[transition-state theory on r2SCAN+rVV10 (no better than guessing on published processes)] Si(100)-(2×1), with one H on each dimer atom versus amorphous SiO2 with 4.1 OH per nm², initial uptake of SiH2I2 with no inhibitor, precursor at 10 Pa (remark: this method missed its lab check on sticking probabilities; first steps on ideal surfaces, not a film's selectivity; one patch of a glass that a learned potential made; the limits are for a further step that takes 1 s or no time; the slab has a lower form; this approach missed its lab check on selectivity; uptake on H-terminated Si is rough): lower limit on log10 of the uptake rate on H-terminated Si normalized to that on SiO2 at 250 °C = -9.2, lower limit on log10 of the uptake rate on H-terminated Si normalized to that on SiO2 at 400 °C = -6.9, lower limit on log10 of the uptake rate on H-terminated Si normalized to that on SiO2 at 550 °C = -5.5, upper bound on log10 of the ratio of the uptake rate on H-terminated Si to that on SiO2 at 250 °C = -7.4, upper bound on log10 of the ratio of the uptake rate on H-terminated Si to that on SiO2 at 400 °C = -5.5, upper bound on log10 of the ratio of the uptake rate on H-terminated Si to that on SiO2 at 550 °C = -4.2